gaseous MoF6⁻, doublet, anion of: molybdenum hexafluoride
functional: ωB97X-D3(BJ)
energy of zero-point vibrations: 0.333 eV
lowest harmonic vibrational frequency: 89 cm⁻¹
highest harmonic vibrational frequency: 690 cm⁻¹

gaseous Ge(OEt)4⁻, doublet, anion of: tetraethoxygermane
functional: ωB97X-D3(BJ)
remark: the ion is at best metastable
energy of zero-point vibrations: 7.645 eV

gaseous AlH(OMe), name: hydrido(methoxo)aluminium
functional: ωB97X-D3(BJ)
energy of zero-point vibrations: 1.297 eV
lowest harmonic vibrational frequency: 79 cm⁻¹
highest harmonic vibrational frequency: 3103 cm⁻¹

gaseous Nb(OMe)3, name: trimethoxoniobium
functional: ωB97X-D3(BJ)
energy of zero-point vibrations: 3.406 eV

gaseous Rh(NH2), name: amidorhodium
functional: ωB97X-D3(BJ)
energy of zero-point vibrations: 0.634 eV

gaseous P(SH)⁺, doublet, cation of: (sulfanyl)phosphorus
functional: ωB97X-D3(BJ)
energy of zero-point vibrations: 0.252 eV

gaseous BMe(AsH3)⁻, doublet, anion of: (arsine)(methyl)boron
functional: ωB97X-D3(BJ)
remark: the ion is at best metastable
energy of zero-point vibrations: 1.572 eV

gaseous GaOCl⁺, doublet, cation of: chlorooxogallium
functional: ωB97X-D3(BJ)
energy of zero-point vibrations: 0.098 eV

gaseous SbI, name: antimony monoiodide
functional: ωB97X-D3(BJ)
energy of zero-point vibrations: 0.014 eV
vibrational constant ωe: 232 cm⁻¹

gaseous CFBrI⁺, singlet, cation of: bromofluoroiodomethyl radical
functional: ωB97X-D3(BJ)
energy of zero-point vibrations: 0.235 eV

gaseous Si(CF3)Cl2, name: dichloro(trifluoromethyl)silicon
functional: ωB97X-D3(BJ)
energy of zero-point vibrations: 0.488 eV
lowest harmonic vibrational frequency: 40 cm⁻¹
highest harmonic vibrational frequency: 1202 cm⁻¹

gaseous MoH2F4, name: tetrafluorodihydridomolybdenum
functional: ωB97X-D3(BJ)
energy of zero-point vibrations: 0.693 eV
lowest harmonic vibrational frequency: 104 cm⁻¹
highest harmonic vibrational frequency: 2168 cm⁻¹

gaseous Hf(NH2)(NMe2)3⁺, doublet, cation of: amidotris(dimethylamido)hafnium
functional: ωB97X-D3(BJ)
energy of zero-point vibrations: 7.341 eV

gaseous InBr3(PMe3)⁻, doublet, anion of: tribromo(trimethylphosphine)indium
functional: ωB97X-D3(BJ)
energy of zero-point vibrations: 3.186 eV

gaseous ZnCl(NEt2)⁺, doublet, cation of: chloro(diethylamido)zinc
functional: ωB97X-D3(BJ)
energy of zero-point vibrations: 3.777 eV

gaseous Zn(nPr)⁻, singlet, anion of: propylzinc
functional: ωB97X-D3(BJ)
energy of zero-point vibrations: 2.463 eV

gaseous Cu(nacnac)(PH3), name: (N,N'-dimethyl-2,4-pentanediiminato)(phosphine)copper
functional: ωB97X-D3(BJ)
energy of zero-point vibrations: 6.049 eV

gaseous AsH2Ph, name: phenylarsine
functional: ωB97X-D3(BJ)
energy of zero-point vibrations: 2.929 eV

gaseous SbEt⁻, doublet, anion of: ethylantimony
functional: ωB97X-D3(BJ)
energy of zero-point vibrations: 1.735 eV
lowest harmonic vibrational frequency: 226 cm⁻¹
highest harmonic vibrational frequency: 3114 cm⁻¹

gaseous SnH2(C2H4), name: (ethylene)dihydridotin
functional: ωB97X-D3(BJ)
energy of zero-point vibrations: 1.783 eV

gaseous Sb(NH2)⁻, doublet, anion of: amidoantimony
functional: ωB97X-D3(BJ)
energy of zero-point vibrations: 0.657 eV

gaseous C2H5I, name: iodoethane
functional: ωB97X-D3(BJ)
energy of zero-point vibrations: 1.801 eV
lowest harmonic vibrational frequency: 259 cm⁻¹
highest harmonic vibrational frequency: 3194 cm⁻¹

gaseous GeCl2(OMe2)⁻, doublet, in loosely held pieces, anion of: dichloro(dimethyl ether)germanium
functional: ωB97X-D3(BJ)
energy of zero-point vibrations: 2.252 eV

gaseous Mg(NHMe)2⁻, doublet, anion of: bis(methylamido)magnesium
functional: ωB97X-D3(BJ)
energy of zero-point vibrations: 2.845 eV